SrAgGaGe2 [I-4m2, tetragonal] | PBEsol | density of states N(E) averaged over approximately E_F ± 0.2 eV 0.287 states/eV per atom | ħω_p (directional average) 3.298 eV | in-plane Drude plasma frequency 3.292 eV | ħω_p,c 3.311 eV | (ρλ)_avg over directions 30.35 10⁻¹⁶ Ω m² | bulk resistivity × MFP, basal plane 30.98 10⁻¹⁶ Ω m²